First-principles data

When C replacing O near the interface of an amorphous Al2O3 layer on amorphous InGaZn4O7 (6.6 Å into the amorphous InGaZn4O7 from interface 1) is calculated with r2SCAN meta-GGA (remark: one site in one model; one charge is only metastable; the glass itself may hold the carrier; includes a wider rearrangement of the stack; an unsure charge correction; the same calculation in HSE06 missed its lab check), the +4/+3 trap level above the valence band edge of amorphous InGaZn4O7 is 2.01 eV and the +4/+2 trap level above the valence band edge of amorphous InGaZn4O7 is 1.35 eV.

When near-interfacial O_i defect in an a-HfO2/a-InGaZn4O7 stack (4.3 Å into the amorphous HfO2 from interface 1, bonded to 2 Hf + 1 O at charge +2, bonded to 3 Hf at charge -2) is calculated with TASK (remark: one site in one model; a metastable level in HSE06; not converged with the cell's size; the same calculation in HSE06 missed its lab check), the 0/-1 trap level above the valence band edge of amorphous InGaZn4O7 is 1.51 eV.